DFT results

MoCl3 [Pm-3m], at 1.5 GPa
functional: DFT (LDA)
density of electronic states g(E) within roughly 0.2 eV on either side of the Fermi level: 1.053 states/eV per atom
average band velocity magnitude at E_F: 4.308 10⁵ m/s

Au4B4TeSSe6 [P1]
functional: PET-OMAD-S (machine-learned potential)
remark: without LO-TO splitting
highest phonon wavenumber at q = 0 (without LO–TO splitting): 650 cm-1